Calculated properties

HSE06 predicts that Rb2BiNbO6 (Fm-3m) has a calculated band gap of 1.75 eV.
PBE0 predicts that RbScTi2O6 (P21/m) has a calculated band gap of 5.73 eV.
AMSET (r2SCAN's bands fitted to HSE06's, with spin-orbit coupling) predicts that delafossite CuRhO2 (temperature: 600, bands: hse06, carriers: holes, doping: 21) has a hole mobility at 600 K (AMSET) of 13 cm2/V·s, an AMSET hole mobility along the second-best axis at 600 K of 17 cm2/V·s, a Fröhlich scattering fraction for holes in the impurity-free crystal at 600 K of 54 %, an inverse hole lifetime due to polar phonons in the impurity-free crystal at 600 K of 30.9 per ps, a hole mobility calculated with AMSET at 600 K for a carrier concentration of 10²¹ cm⁻³ of 8 cm2/V·s and a p-type conductivity from AMSET at 600 K and a carrier density of 10²¹ cm⁻³ of 1249 S/cm.
GGA-PBEsol gives Mg3B5C (P-6m2) a K_0 of 161 GPa.
r²SCAN gives HfTa8MoGa2 (021) (Cccm) a surface energy γ of 2.42 J/m².
r²SCAN predicts that theta-Al2O3 (100) has a VBM depth below vacuum of 7.11 eV.
r²SCAN predicts that LiCaAsO4 (P31c) has a static k value of 10.0.
HSE06 predicts that Be5PoTe4 (I-4) has a calculated minimum direct energy gap of 3.09 eV.